Task: estimate the r2SCAN+rVV10 result for EuI₃ [Cmcm, #63].
Answer: magnitude of the Eu spin magnetic moment with spin-orbit coupling 6.54 μ_B, magnitude of the I spin magnetic moment with spin-orbit coupling 0.10 μ_B and net spin magnetisation including spin-orbit coupling 6.28 μB per formula unit

Task: estimate the r2SCAN+U shifted to the HSE06 gap result for AcFePtO₆ [P312, #149].
Answer: ordinary index no at 589 nm (E ⊥ c) 2.85 and refractive index along the c axis at 589 nm 2.14